{"compound": "O-modified Al(110) (13.3 O nm⁻² added to the bare surface)", "system": "recoil ejection of O from the surface, one trajectory with 10.72 eV imparted along the outward normal to the topmost atom, O, held to the surface by 2 O-Al bonds, 0.90 nm² surface cell at 0 K", "method": "r2SCAN molecular dynamics", "local magnetic moment in the atomic spheres of the O at 4.86 fs [Bohr magnetons]": 0.00, "local magnetic moment in the atomic spheres of the O at 10.49 fs [Bohr magnetons]": 0.00, "local magnetic moment in the atomic spheres of the O at 16.59 fs [Bohr magnetons]": 0.00, "local magnetic moment in the atomic spheres of the O at 26.66 fs [Bohr magnetons]": 1.16, "local magnetic moment in the atomic spheres of the O at 39.33 fs [Bohr magnetons]": 1.19, "local magnetic moment in the atomic spheres of the O at 54.89 fs [Bohr magnetons]": 1.29}